Computed values

Q: What does B3LYP-D4/C-PCM with no outer waters give for the aqueous [Ag(NO₃)(OH)]⁻ ion (linear, singlet, ligand bound by 1 O; ligand, in any protonation state: nitrate)?
A: The Ag–O(ligand) bond length is 2.167 Å and the Ag–O(hydroxo) bond length is 2.078 Å.